Computed values

We ran r2SCAN on the (Va_In–S_As) defect complex in CuAu-type In0.5Ga0.5As (In and Ga in alternate (001) planes (the real alloy is mostly random), charge -2, atom: As with 2 Ga at 2.45 Å and 1 In at 2.61 Å, 2.2 Å from the defect) and found that its ground-state partial charge on arsenic from Bader analysis is -0.52 e and its Bader charge difference Δq of As (defective minus pristine crystal) is 0.17 e. When the Li_Ge defect in diamond-cubic Ge is calculated with HSE06 (remark: a further charge may be stable; this method missed its lab check), the highest stable charge state is 0.00 e. We ran HSE06 on r2SCAN geometries on an O atom (bonded to 2 Ga and 1 Zn; 3.41 Å from the defect) at an O vacancy (charge +2; the missing O was bonded to 1 In, 1 Ga and 2 Zn; nearest metals Ga at 2.3 Å, Zn at 2.3 Å, Zn at 2.5 Å, In at 2.6 Å and Zn at 3.1 Å) in amorphous oxide with a metal composition of In:Ga:Zn = 3:2:1 (remark: such values missed their lab check; a learned potential made the glass) and found that its ¹⁷O quadrupole coupling constant (C_Q) is 5.62 MHz. We ran HSE06 on r2SCAN geometries on an O atom (bonded to 2 In and 2 Zn; 3.87 Å from the defect) at interstitial H (charge +1; as a hydroxyl; nearest metals In at 2.4 Å, In at 2.4 Å, Ga at 2.4 Å, Zn at 2.6 Å and Zn at 3.2 Å) in amorphous oxide with a metal composition of In:Ga:Zn = 3:1:2 (remark: such values missed their lab check; a learned potential made the glass; the sign means little, as η is near 1) and found that its ¹⁷O quadrupole coupling constant (C_Q) is 2.10 MHz. We ran RPBE//rev-vdW-DF2 on adsorbed CH3CH2OH → adsorbed CH3CH2O + adsorbed H on Ir(111) bearing 2.5 Me-amd ligands per nm² (1.61 nm² cell, Me-amd: N,N'-dimethylacetamidinate) (remark: it binds differently on the clean surface; the clean surface's cell may differ in width) and found that its transition-state destabilization relative to the clean surface, both energies referenced to the gas (positive = less stable) is 0.20 eV. When an O atom (neighbours Ga at 1.81 Å (which has 4 O), Ga at 1.83 Å (4 O), Zn at 1.99 Å (4 O)) in Ga-Zn-O in the amorphous phase (Ga:Zn at. ratio 1:2) (no defects, quench #1, broadening = 1 eV, energy calibrated to expt. ZnO peak) is calculated with LAK with a full core hole on r2SCAN geometries (remark: not checked against measurements; a learned potential made the glass), the cross section at the 1st of 3 maxima in the O K-edge NEXAFS spectrum is 1.21 Mb, the O K-edge XANES peak height (absolute cross section, 2nd of 3 peaks) is 0.91 Mb and the O K-edge absorption cross section at the 3rd of 3 peaks is 0.33 Mb. We ran r2SCAN+rVV10 on the band of the C-O stretch of O bonded to C and Hf (mixed with the rock of CH3 bonded to C; the higher in wavenumber of 2 such; one mode per cell) at the reacting site after the step O-H* + Hf(OiPr)4 → O-Hf(OiPr)3* + iPrOH on α-cristobalite SiO2(101) with 4.9 single silanols per nm² (1.6 nm² cell) (remark: such values missed their lab check in r2SCAN+rVV10; the product may have lower forms) and found that its harmonic normal-mode frequency is 1167 cm^-1. When the reaction ZrBr* + 3 F* → ZrF3Br(g) at the added Zr atom (originally bonded to 6 F) on β-ZrF4(100) with one added ZrF4 unit (1.54 nm^2 surface supercell) is calculated with ωB97M-V//r2SCAN+rVV10 (remark: not checked against measurements), the energy to desorb the etch product is 1.95 eV. We ran rev-vdW-DF2 on the NH3 adsorbate on Mo(110) precovered with ethylcyclopentadienyl at an areal density of 2.3 nm⁻² (cell cross-section 1.75 nm^2) (remark: this method missed its lab check on clean surfaces; the clean surface's cell may differ in width) and found that its ΔE_ads relative to the clean surface (positive = weaker adsorption) is 0.60 eV. When an added yttrium atom in sp²-hybridized amorphous BN (midgap Fermi level) is calculated with r2SCAN+rVV10 on r2SCAN geometries (remark: not checked against measurements; the glass is a bond-switching model), the stable charge state q is 1 e. We ran HSE06 on the (W_Hf–Si_Hf) defect complex in m-HfO2 (ground-state configuration in each charge state) (remark: the supercell may bias an open shell's anisotropy; it may have changed its form; not checked against measurements) and found that its strain-induced shift in formation energy under -2% in-plane biaxial strain on (001), charge state q = 0 is -569 meV. When the band of the N-H stretch of hydrogen-bonded NH2 bonded to Hf and Si (one mode per cell) at the reacting site after the step N-HfCl2(NH2)* + NH3 → N-HfCl(NH2)2* + HCl (earlier: HfCl4 binds at N-H and loses Cl as HCl, then NH3 replaces the grafted group's Cl with NH2, releasing HCl) on β-Si3N4(0001) with 6.0 NH2 and 6.0 NH per nm² (1.5 nm² cell) is calculated with r2SCAN+rVV10 (remark: such values missed their lab check in r2SCAN+rVV10; the product may have lower forms; rough for a hydrogen-bonded group), the Morse-estimated fundamental ν01 is 2980 cm^-1. We ran LC-ωPBE-D3(BJ)/SMD//B3LYP-D4 on H3O⁺-mediated Zr–O bond hydrolysis in ZrF3–OZr(OH)3 (ZrO2 cluster model) in aqueous solution (extra explicit H2O: 3, etchant: 1 mol/L, reaction type: hydrolysis) (remark: this method missed its lab check; the metal has fewer neighbors than in many solids, so may react far more easily than its film; the metal may hold too few waters; ωB97M-V's barriers on metals are below measured ones; forms with a further bridge, which can be much lower, were left out) and found that its maximum Gibbs energy rise from the reactants or any minimum to a later transition state at 25 °C is 53.6 kJ/mol and its log₁₀(k_TST/s⁻¹) per bond (25 °C, [etchant] = 1 M) is 3.4. We ran LAK with a full core hole on r2SCAN geometries on an O atom (neighbours Zn at 2.00 Å (which has 4 O), Zn at 2.05 Å (4 O), In at 2.11 Å (6 O), In at 2.15 Å (5 O)) in low-density non-crystalline InGaZnO4 (mass density 4.75 g/cm³) (no defects, quench #6, broadening = 1 eV, energy calibrated to expt. ZnO peak) (remark: not checked against measurements; a learned potential made the glass) and found that its cross section at the 1st of 3 maxima in the O K-edge NEXAFS spectrum is 1.14 Mb, its O K-edge XANES peak height (absolute cross section, 2nd of 3 peaks) is 0.73 Mb and its O K-edge absorption cross section at the 3rd of 3 peaks is 0.66 Mb. We ran RPBE on r2SCAN geometries on vacancy-mediated migration of Sc in MoP [P-6m2] (substitutional on the Mo site, paired with V_Mo) (remark: the same calculation in r2SCAN missed its lab check; a structure wasn't relaxed in its final electronic state) and found that its activation energy for diffusion with a frozen-in vacancy concentration is 3.70 eV. When an As dangling bond (backed by two Ga) near the interface of Al2O3 on As-terminated GaAs(001) (0.7 Å into the GaAs from interface 1, the upper As-terminated (001) face of GaAs against Al2O3, total charge 0, reaction: among the atoms of As-H + HF, a step that breaks As-H and F-H and forms As-As and H-H) is calculated with r2SCAN+rVV10 (remark: one path at one site in one model; the start was held apart, and is no minimum; not checked against measurements), the initial-state energy EIS referenced to the isolated neutral passivated dangling bond and HF(g) is -0.46 eV.